First-principles data

Calculations on the prereaction complex for gas-phase formation of Si(OH)₄ and HBr from SiBr(OH)₃ and H₂O by protonolysis (spin-zero state) with ωB97X-D3(BJ) yield a H-Br distance (bond that the reaction forms) of 3.37 Å and a H-Br Mayer bond order (bond that the reaction forms) of 0.00. With ωB97X-D3(BJ), we obtain for the gas-phase protonolysis TS for Ta(NH₂)₂Br₃ + NH₃ → Ta(NH₂)₃Br₂ + HBr (along the singlet reaction coordinate) a H-Br distance (forming bond) of 1.57 Å and a H-Br Mayer bond order (forming bond) of 0.71. With ωB97X-D3(BJ), we obtain for the gas-phase protonolysis TS for BBr₃ + HN(CH₃)₂ → BBr₂N(CH₃)₂ + HBr (along the singlet reaction coordinate) a H-Br distance (forming bond) of 1.85 Å and a H-Br Mayer bond order (forming bond) of 0.48.